Simulation summary

We ran r2SCAN on NbMgCaO4F (C2/c, #15) and found that its valence-band hole effective mass at an angle of 11° to the reciprocal axis a* is 2.5 m_e, its hole mass 11° off the c-axis is 10 m_e and its hole effective mass along [010] is 17 m_e. We ran r2SCAN+rVV10 on C30H22F10N2O4 (P-1, #2) and found that its calculated E_g^dir is 2.78 eV.